the reaction Ti(CH3)2Cp2* → Ti(CH3)2(Cp)* + (Cp)* on N/Ti-terminated TiN(100) by rev-vdW-DF2 (remark: DFT didn't follow the whole path) → Ti-C distance in the transition state (breaking bond) 2.35 Å, magnitude of the transition state's imaginary frequency (rigid slab) 59 cm-1, net Bader charge on the adsorbate in the transition state -0.40 e, zero-point correction to the forward barrier -0.09 eV
reaction TiCp2* → Ti(Cp)* + (Cp)* on Si/Ti-terminated Ti5Si3(0001) by rev-vdW-DF2 (remark: the program warned about an electronic state) → Ti-C distance in the transition state (breaking bond) 2.95 Å, magnitude of the transition state's imaginary frequency (rigid slab) 74 cm-1, zero-point correction to the forward barrier 0.14 eV